DFT results

According to HSE06 on r2SCAN geometries, an In atom (neighbours O at 2.09, 2.15, 2.16, 2.21, 2.24 and 2.42 Å; nearest metal Ga at 3.06 Å; 4.04 Å from the defect) at an O vacancy holding one H (charge 0; as H on metal; the missing O was bonded to 1 In and 2 Zn; nearest metals Zn at 1.3 Å, Zn at 2.1 Å, In at 2.1 Å, Ga at 3.1 Å and Zn at 3.7 Å) in a-InGaZnO4 (low density, 5.53 g/cc) (remark: not checked against measurements; a learned potential made the glass; it may ionize in a larger cell; this method's Ga and In couplings were 30 to 70% too small in two measured radicals; the isotropic part lacks core polarization; this form is never the stable one in HSE06) has an a_iso(¹¹⁵In) of 169 MHz, a principal hyperfine parameter Aii of ¹¹⁵In (smallest in magnitude) of 166 MHz, an intermediate-magnitude principal value of the ¹¹⁵In hyperfine tensor of 166 MHz and a ¹¹⁵In A-tensor principal value (largest by absolute value) of 174 MHz.